Relaxed structures from a DFT study of Mo on In's site next to N on O's site in In2O3 (Ia-3)

They can include metastable forms, forms that only their symmetry keeps from distorting, and reference structures, such as a clean host or a free molecule. Many lattices were held, and may come from another functional. Learned potentials proposed many of the starting structures, and made any amorphous part.

A supercell with the defect (31 In, 1 Mo, 1 N and 47 O atoms, charge +2), relaxed in r2SCAN:
80
Lattice="0 10.157 0 0 0 -10.157 -10.157 0 0" pbc="T T T"
In -5.061 0.005 -10.122
In -2.531 2.202 -10.142
In -0.015 5.048 -10.143
In -5.076 5.09 -10.144
In -2.555 7.26 -10.144
In -7.657 7.936 -10.133
O -6.524 1.336 -9.191
O -3.655 3.738 -9.188
O -8.749 6.393 -9.18
O -1.451 8.804 -9.188
O -0.938 1.402 -8.847
O -9.172 3.609 -8.848
O -4.12 6.508 -8.816
O -6.067 8.739 -8.844
O -3.739 0.978 -8.714
O -6.417 4.111 -8.732
O -1.343 6.039 -8.722
O -8.838 9.196 -8.741
In -5.084 2.544 -7.952
In -0.018 7.608 -7.953
In -7.958 5.081 -7.624
In -2.892 5.078 -7.618
In -7.297 10.154 -7.615
In -2.193 10.154 -7.622
In -0.023 2.554 -7.293
In -5.082 7.612 -7.283
O -8.837 0.969 -6.481
O -1.344 4.121 -6.511
O -6.416 6.04 -6.505
O -3.736 9.178 -6.512
O -6.071 1.419 -6.378
O -4.123 3.644 -6.416
O -9.171 6.549 -6.395
O -0.947 8.748 -6.396
O -1.45 1.358 -6.061
O -8.756 3.772 -6.062
O -3.656 6.415 -6.044
O -6.519 8.817 -6.043
In -0.049 0.05 -5.075
In -7.664 2.236 -5.122
In -2.551 2.897 -5.09
In -5.078 5.062 -5.091
In -0.017 5.12 -5.094
In -7.581 7.266 -5.077
In -2.534 7.95 -5.087
In -5.051 10.149 -5.105
O -3.683 1.345 -4.101
O -6.511 3.673 -4.094
O -1.418 6.438 -4.088
O -8.509 9.003 -3.896
O -0.961 3.669 -3.768
O -9.178 1.385 -3.712
O -3.734 4.118 -3.655
O -6.038 6.471 -3.741
O -4.103 8.737 -3.735
O -8.809 6.141 -3.644
O -1.296 9.189 -3.646
N -6.515 0.842 -3.461
In -5.036 2.577 -2.85
In -0.023 7.618 -2.819
Mo -7.809 0.042 -2.589
In -7.285 5.082 -2.538
In -2.191 5.079 -2.539
In -2.879 10.155 -2.535
In -0.029 2.55 -2.245
In -5.044 7.571 -2.217
O -6.56 9.244 -1.487
O -1.292 0.967 -1.434
O -8.815 4.037 -1.44
O -3.73 6.035 -1.421
O -9.168 8.749 -1.351
O -4.097 1.411 -1.328
O -6.036 3.687 -1.34
O -0.97 6.488 -1.311
O -8.493 1.192 -1.213
O -1.421 3.72 -0.986
O -6.499 6.469 -0.985
O -3.713 8.808 -0.974
In -7.581 2.891 -0.015
In -0.027 10.1 -0.021

A supercell with the defect (31 In, 1 Mo, 1 N and 47 O atoms, charge +2), relaxed in HSE06:
80
Lattice="0 10.157 0 0 0 -10.157 -10.157 0 0" pbc="T T T"
In -5.061 0.009 -10.118
In -2.529 2.206 -10.143
In -0.014 5.048 -10.141
In -5.073 5.094 -10.141
In -2.556 7.261 -10.143
In -7.66 7.935 -10.134
O -6.524 1.339 -9.184
O -3.652 3.74 -9.181
O -8.748 6.392 -9.172
O -1.459 8.803 -9.179
O -9.165 3.608 -8.852
O -0.946 1.398 -8.849
O -4.114 6.509 -8.817
O -6.074 8.743 -8.846
O -3.742 0.986 -8.713
O -6.413 4.107 -8.732
O -1.338 6.046 -8.721
O -8.842 9.19 -8.74
In -5.084 2.545 -7.949
In -0.017 7.61 -7.948
In -7.954 5.083 -7.625
In -2.886 5.078 -7.618
In -7.304 10.154 -7.615
In -2.199 10.154 -7.622
In -0.024 2.554 -7.301
In -5.082 7.61 -7.287
O -8.842 0.977 -6.482
O -1.342 4.113 -6.512
O -6.411 6.043 -6.504
O -3.739 9.17 -6.513
O -6.08 1.415 -6.372
O -4.116 3.644 -6.416
O -9.164 6.553 -6.391
O -0.952 8.754 -6.394
O -1.454 1.357 -6.067
O -8.758 3.776 -6.072
O -3.652 6.413 -6.051
O -6.52 8.815 -6.049
In -0.054 0.057 -5.074
In -7.671 2.242 -5.128
In -2.553 2.894 -5.091
In -5.074 5.059 -5.094
In -0.017 5.122 -5.097
In -7.576 7.263 -5.075
In -2.531 7.946 -5.087
In -5.05 10.144 -5.111
O -3.695 1.342 -4.095
O -6.509 3.665 -4.089
O -1.414 6.437 -4.084
O -8.501 9.009 -3.876
O -0.968 3.671 -3.769
O -9.174 1.389 -3.722
O -3.733 4.112 -3.657
O -6.04 6.46 -3.742
O -4.098 8.736 -3.738
O -8.808 6.145 -3.645
O -1.293 9.182 -3.645
N -6.525 0.833 -3.446
In -5.034 2.582 -2.846
In -0.022 7.614 -2.811
Mo -7.803 0.043 -2.587
In -7.284 5.082 -2.538
In -2.192 5.078 -2.539
In -2.88 10.155 -2.536
In -0.026 2.553 -2.251
In -5.042 7.567 -2.221
O -6.574 9.242 -1.492
O -1.29 0.974 -1.436
O -8.813 4.036 -1.44
O -3.728 6.041 -1.419
O -4.093 1.411 -1.326
O -6.037 3.696 -1.339
O -0.978 6.482 -1.31
O -9.178 8.742 -1.337
O -8.488 1.191 -1.228
O -1.416 3.721 -0.99
O -6.495 6.472 -0.99
O -3.723 8.81 -0.981
In -7.576 2.894 -0.016
In -0.037 10.093 -0.02

A supercell with the defect (31 In, 1 Mo, 1 N and 47 O atoms, charge +2), relaxed in PBEsol:
80
Lattice="0 10.157 0 0 0 -10.157 -10.157 0 0" pbc="T T T"
In -5.06 0.005 -10.122
In -2.53 2.201 -10.142
In -0.015 5.047 -10.141
In -5.076 5.091 -10.144
In -2.556 7.259 -10.143
In -7.656 7.938 -10.133
O -6.524 1.337 -9.191
O -3.656 3.737 -9.185
O -8.751 6.395 -9.177
O -1.45 8.803 -9.185
O -0.939 1.398 -8.847
O -9.167 3.61 -8.847
O -4.119 6.507 -8.814
O -6.07 8.742 -8.843
O -3.739 0.981 -8.715
O -6.417 4.109 -8.734
O -1.343 6.041 -8.724
O -8.838 9.195 -8.746
In -5.085 2.544 -7.953
In -0.018 7.609 -7.953
In -7.958 5.081 -7.623
In -2.893 5.078 -7.617
In -7.297 10.155 -7.615
In -2.195 10.154 -7.621
In -0.022 2.553 -7.292
In -5.082 7.613 -7.281
O -8.837 0.969 -6.476
O -1.345 4.118 -6.509
O -6.415 6.041 -6.503
O -3.739 9.178 -6.507
O -6.075 1.417 -6.382
O -4.12 3.646 -6.418
O -9.167 6.549 -6.396
O -0.95 8.751 -6.396
O -1.449 1.358 -6.065
O -8.759 3.769 -6.064
O -3.658 6.415 -6.046
O -6.519 8.816 -6.047
In -0.051 0.052 -5.072
In -7.664 2.231 -5.116
In -2.552 2.897 -5.089
In -5.079 5.059 -5.092
In -0.017 5.121 -5.097
In -7.579 7.266 -5.076
In -2.535 7.951 -5.087
In -5.058 10.152 -5.099
O -3.679 1.344 -4.097
O -6.513 3.674 -4.092
O -1.416 6.439 -4.086
O -8.505 9.007 -3.892
O -0.965 3.674 -3.768
O -9.176 1.381 -3.707
O -3.738 4.112 -3.655
O -6.041 6.466 -3.739
O -4.102 8.738 -3.734
O -8.81 6.144 -3.647
O -1.295 9.183 -3.646
N -6.507 0.846 -3.468
In -5.044 2.568 -2.853
In -0.022 7.616 -2.818
Mo -7.811 0.04 -2.587
In -7.284 5.082 -2.538
In -2.193 5.078 -2.54
In -2.88 10.155 -2.535
In -0.03 2.552 -2.247
In -5.043 7.572 -2.217
O -6.559 9.247 -1.489
O -1.293 0.971 -1.432
O -8.816 4.036 -1.438
O -3.729 6.038 -1.418
O -9.157 8.758 -1.36
O -4.097 1.407 -1.327
O -6.038 3.692 -1.343
O -0.972 6.485 -1.311
O -8.49 1.188 -1.216
O -1.419 3.72 -0.988
O -6.496 6.471 -0.987
O -3.713 8.808 -0.976
In -7.58 2.892 -0.017
In -0.029 10.099 -0.024

A supercell with the defect (31 In, 1 Mo, 1 N and 47 O atoms, charge +2), relaxed in RPBE:
80
Lattice="0 10.157 0 0 0 -10.157 -10.157 0 0" pbc="T T T"
In -5.06 0.002 -10.121
In -2.531 2.198 -10.14
In -0.016 5.043 -10.14
In -5.078 5.09 -10.144
In -2.554 7.257 -10.145
In -7.656 7.935 -10.132
O -6.535 1.328 -9.194
O -3.647 3.742 -9.19
O -8.743 6.386 -9.182
O -1.456 8.811 -9.195
O -0.93 1.409 -8.854
O -9.172 3.595 -8.851
O -4.124 6.518 -8.82
O -6.066 8.728 -8.848
O -3.743 0.976 -8.703
O -6.414 4.111 -8.723
O -1.338 6.036 -8.713
O -8.842 9.199 -8.735
In -5.087 2.543 -7.955
In -0.019 7.61 -7.957
In -7.962 5.08 -7.622
In -2.897 5.078 -7.617
In -7.297 10.154 -7.614
In -2.188 10.153 -7.623
In -0.022 2.551 -7.288
In -5.083 7.613 -7.279
O -8.842 0.964 -6.486
O -1.34 4.123 -6.521
O -6.413 6.039 -6.513
O -3.743 9.183 -6.52
O -6.072 1.431 -6.375
O -4.126 3.635 -6.412
O -9.172 6.564 -6.391
O -0.943 8.738 -6.39
O -1.457 1.35 -6.058
O -8.75 3.776 -6.057
O -3.649 6.41 -6.04
O -6.528 8.825 -6.042
In -5.054 0 -5.102
In -0.046 0.045 -5.07
In -7.665 2.231 -5.114
In -2.551 2.899 -5.09
In -5.083 5.06 -5.091
In -0.019 5.125 -5.098
In -7.583 7.269 -5.075
In -2.537 7.953 -5.088
O -3.668 1.341 -4.1
O -6.522 3.681 -4.093
O -1.428 6.435 -4.089
O -8.498 9.008 -3.907
O -0.958 3.662 -3.776
O -9.173 1.389 -3.708
O -6.039 6.48 -3.745
O -4.109 8.732 -3.741
O -3.741 4.12 -3.647
O -8.816 6.136 -3.638
O -1.291 9.188 -3.634
N -6.498 0.849 -3.46
In -5.041 2.571 -2.854
In -0.022 7.616 -2.82
Mo -7.802 0.042 -2.59
In -7.286 5.082 -2.538
In -2.191 5.078 -2.54
In -2.88 10.155 -2.534
In -0.031 2.551 -2.245
In -5.046 7.574 -2.215
O -6.543 9.24 -1.499
O -1.288 0.967 -1.443
O -8.823 4.042 -1.448
O -3.734 6.032 -1.428
O -9.153 8.749 -1.359
O -4.103 1.416 -1.321
O -6.035 3.679 -1.336
O -0.965 6.495 -1.304
O -8.482 1.185 -1.203
O -1.432 3.725 -0.985
O -6.507 6.462 -0.984
O -3.7 8.811 -0.973
In -7.584 2.89 -0.017
In -0.019 10.105 -0.028
